Calculated properties

With PBEsol on rescaled r2SCAN geometries, we obtain for interstitial B in Ti (P63/mmc) (most stable site, B next to 6 Ti, B taken from B2H6 with release of H2) (remark: the same calculation in r2SCAN missed its lab check on heats of solution) a solution energy (without zero-point energy) of -0.13 eV and a solution energy (with zero-point energy from r2SCAN) of -0.46 eV. With optB88-vdW//rev-vdW-DF2, we obtain for the reaction CHC* → CH* + C* on Si-terminated TiSi(210) (axes b < c < a) (remark: not checked against measurements; the surface itself rearranges) a reaction energy (each species adsorbed separately) of 0.47 eV. With rev-vdW-DF2, we obtain for cyclic surface species [CCCCHCHCH] on the Al termination of RuAl(100) a net Bader charge on the adsorbate of -2.08 e, a work function change on adsorption (one adsorbate per 1.07 nm²) of 0.31 eV and a highest harmonic wavenumber of the adsorbate of 3069 cm-1. With DD-PBE0 on r2SCAN+rVV10 geometries, we obtain for Ca-alloyed SrTiO<sub>3</sub> perovskite with 5 Ca on the Sr sublattice per 8 formula units (one quasi-random cell, stress-free, space group Pm) (remark: not checked against measurements) a calculated band gap of 3.80 eV. Calculations on gaseous AsO (name: arsenic monoxide) with ωB97M-V//ωB97X-D3(BJ) yield a As 4p share of the extra electron's orbital in the relaxed anion of 73 %, a O 2p share of the extra electron's orbital in the relaxed anion of 24 % and a root-mean-square radius of the extra electron's orbital in the relaxed anion of 1.8 Å. Calculations on the gas-phase dissociation TiCp(OMe)3 → Ti(OMe)3 + Cp with B2GP-PLYP-D3(BJ)//ωB97X-D3(BJ) (remark: not checked against measurements) yield a bond dissociation energy at 0 K of 3.20 eV. Calculations on a stack of amorphous HfO2 between W(110) electrodes (interface 2) with LAK (remark: one small model of the interface; the same calculation in HSE06 failed its lab check on electron barriers) yield a hole barrier from the Fermi level to the oxide's VBM of 3.39 eV. Calculations on the first transition state in the aqueous cleavage of the Si-N bond of Si(SiH3)(NH2)2-NHSiH3 (a cluster model of silicon-rich nitride) by HF (3 further explicit waters, etchant at 1 mol/L, associative path; at this point: Si-F forms) with B3LYP-D4/C-PCM yield a Si-N distance (bond to the leaving group) of 1.720 Å, a magnitude of the imaginary frequency of 95 cm-1, a Si-F distance (forming bond) of 2.181 Å and an angle between the forming bond and the bond to the leaving group of 84 degrees. With CCSD(T)//ωB97X-D3(BJ), we obtain for the gas-phase dissociative ionization e⁻ + Ga(NHMe) → Ga + NHMe⁺ (rearranged) + 2 e⁻ (remark: not checked against measurements) a thermochemical threshold energy at 0 K of 9.35 eV. With DFT-PBEsol, we obtain for the Al adatom on Al/Nb-terminated D022 Al3Nb(112) (ideal cut) (remark: not checked against measurements; uses lower magnetic states in which it wasn't relaxed) an effective formation energy (against the bulk, stoichiometric crystal at 300 °C) of 0.81 eV. Calculations on Pd<sub>Hf</sub> in monoclinic hafnium dioxide (P2<sub>1</sub>/c) (spin-polarized, total moment 1 μB at charge state -1 and 0 μB at charge state -2, not the lowest-energy structure but a metastable one at charge state -1) with DD-r2SCAN (remark: a lower electronic state was found; the carrier changes its orbital on the way; the host also self-traps holes; from an extrapolated curve; such barriers missed their lab check, and real ones can be far lower) yield a classical capture barrier from the configuration-coordinate curves (hole capture at charge -2) of 0.47 eV. Calculations on an isolated pair of neutral F and Y atoms (lowest electronic state found, classical scattering by the repulsive part of the potential, by centre-of-mass energy) with scalar-relativistic ωB97M-V (remark: not checked against measurements) yield a momentum-transfer cross section (at 100 eV) of 2.74 Å², a momentum-transfer cross section (at 300 eV) of 1.67 Å², a momentum-transfer cross section (at 1000 eV) of 0.835 Å² and a momentum-transfer cross section (at 3000 eV) of 0.375 Å². Calculations on the removal of one surface atom as Al(g) on S/Al(110) with 17.8 S atoms nm⁻² adsorbed on the originally clean surface (0.90 nm² surface cell) with RPBE//r2SCAN+rVV10 (remark: not checked against measurements; a rebuilt layer, which a real surface needn't reach; an upper bound) yield a removal energy (at the easiest site found, with any ligands taken from the surface) of 3.82 eV. Calculations on nitrogen substituting for oxygen in amorphous indium gallium zinc oxide (In:Ga:Zn = 5:1:3) (on the O site with neighbors In (2.07 Å), Zn (2.15 Å), In (2.23 Å) and In (2.34 Å) in the pristine host) with DD-PBE0 (remark: a learned potential made the glass; not checked against measurements, and a related check on crystals missed; a single hole may be bound too weakly; one site in one model; may include the glass's own relaxation) yield a transition level below conduction band (+1/0) of 1.04 eV, a transition level below conduction band (0/-1) of 0.43 eV, a transition level above valence band (+1/0) of 1.93 eV and a transition level above valence band (0/-1) of 2.53 eV. Calculations on an intact O<sub>2</sub> molecule in the interstitial space of amorphous In–Ga–Zn oxide (In/Ga/Zn = 1/4/1) (site next to a void, relaxing at q = 0 to triplet O<sub>2</sub> with no O–metal bonds, Fermi level at the CBM, referenced to gas-phase O<sub>2</sub>) with DD-PBE0 (remark: a learned potential made the glass; not checked against measurements, and a related check on crystals missed; without dispersion; one site in one model) yield a formation energy (charge 0) of 0.53 eV, a formation energy (charge -1) of -0.07 eV and a formation energy (charge -2) of -1.07 eV. Calculations on La<sub>Ga</sub> in zinc-blende gallium(III) arsenide (F-43m) (charge q = 0, with off-site relaxation of La, n<sub>def</sub> = 1×10²⁰ cm⁻³) with PBEsol (partly with r2SCAN force constants) + T-matrix and Boltzmann transport (remark: the same calculation in r2SCAN missed its lab check; from a small supercell, whose images affect the defect strongly) yield a lattice thermal conductivity at 200 K of 20.5 W/(m K), a lattice thermal conductivity at 400 K of 12.4 W/(m K) and a lattice thermal conductivity at 600 K of 9.07 W/(m K). Calculations on an In atom (bonded to 6 O; 3.73 Å from the defect) at an O vacancy holding one H (charge -1; as H on metal; the missing O was bonded to 2 In and 1 Ga; nearest metals In at 1.7 Å, In at 1.8 Å, In at 2.1 Å, In at 3.0 Å and In at 3.6 Å) in amorphous In-Ga-Zn oxide (In:Ga:Zn = 4:1:1) with DFT-r2SCAN (remark: such values missed their lab check, which had only other elements; a learned potential made the glass; it may ionize in a larger cell; metals trap two of the electrons, and in HSE06 such forms are almost never as stable as charge +1) yield a quadrupole coupling C_Q of ¹¹⁵In of -134 MHz and a field-gradient asymmetry η of 0.69. Calculations on gaseous GeMe2Br2 (name: dibromodimethylgermane) with B2GP-PLYP-D3(BJ)//ωB97X-D3(BJ) (remark: not checked against measurements) yield a vertical ionization energy of 10.00 eV, an adiabatic ionization energy of 9.51 eV, an adiabatic electron affinity of 0.86 eV and an anion vertical detachment energy of 2.60 eV. With HSE06 on r2SCAN geometries, we obtain for β-Ga<sub>2</sub>O<sub>3</sub> (C2/m) with substitutional F_O at a concentration of 3.2×10²¹ cm⁻³ (5.56% of O sites) (charge-neutral periodic doping, site bonded to 3 gallium atoms (1 tetrahedral), cell fixed to the undoped r2SCAN lattice, dopant site symmetry m, no spin-orbit interaction) (remark: not checked against measurements; another form is close in energy, and other methods may prefer it) a Fermi level above the conduction band edge (undoped host with as many electrons in jellium) of 2.039 eV. With r2SCAN+rVV10//rev-vdW-DF2, we obtain for the decomposition of chemisorbed or physisorbed CH<sub>2</sub>N to surface-bound CH<sub>2</sub> and N on Al/Sc-terminated Al<sub>3</sub>Sc(111) (remark: the same calculation in rev-vdW-DF2 missed its lab check) an activation barrier from the adsorbed reactant of 1.18 eV. With DFT (LDA), we obtain for tetragonal P42/nmc ZrO<sub>2</sub> with La and Nb substituting 6.25% and 6.25% of the cations, respectively (zero external stress, random alloy modelled by one Zr<sub>28</sub>La<sub>2</sub>Nb<sub>2</sub>O<sub>64</sub> SQS) (remark: not checked against measurements) a mean optical permittivity of 5.63. Calculations on a hydroxyl's H at interstitial H (charge -1; with two electrons trapped on metals) in amorphous mixed oxide of indium, gallium and zinc in the atomic proportions 2:1:3 with HSE06 on r2SCAN geometries (remark: such values missed their lab check, which had only other elements; a learned potential made the glass; most sites may ionize in a larger cell; most sites include a lasting rearrangement of the glass; most sites are probably less stable than at charge +1) yield a size of the quadrupole coupling C_Q of ²H (mean over 8 sites) of 0.202 MHz, a size of the quadrupole coupling C_Q of ²H (lowest of 8 sites) of 0.089 MHz, a size of the quadrupole coupling C_Q of ²H (highest of 8 sites) of 0.285 MHz and a scatter (1σ) of the size of the quadrupole coupling C_Q of ²H (over 8 sites) of 0.082 MHz. With r2SCAN ΔSCF on r2SCAN+rVV10 geometries, we obtain for a surface Cu atom (bonded to 9 Cu, and to 2 C of the adsorbate; 0.1 Å above the adsorbate-free surface's top heavy atom) beside reacted MgCp2 (split into C5H5Mg (on Cu) and C5H5 (on Cu)) on bare Cu(111) slab (at a coverage of 1.14/nm²) (remark: its lab check passed, but had no case like this; other products may be lower) a core-level Cu 2p3/2 binding energy (from the Fermi level, calibrated to one measured line) of 932.76 eV, a core-level Cu 2p3/2 binding-energy shift (relative to the substrate's own line) of -0.05 eV, an initial-state part of the Cu 2p3/2 shift (relative to the substrate's own line) of -0.12 eV and a final-state (screening) part of the Cu 2p3/2 shift (relative to the substrate's own line) of 0.07 eV. With r2SCAN molecular dynamics, we obtain for the recoil ejection of H from the surface of β-Si3N4(0001) with 6.0 Cl and 6.0 NH per nm² (PKA: H with 1 H–N bond to the surface, depth from topmost atom: 1.01 Å, direction: outward normal, cell: 1.50 nm², temperature: 0 K) (remark: not checked against measurements) an outward kinetic energy left to the H once it has escaped (estimated after a recoil of 5.4 eV) of 0.23 eV and an outward kinetic energy left to the H once it has escaped (estimated after a recoil of 7.292 eV) of 2.14 eV.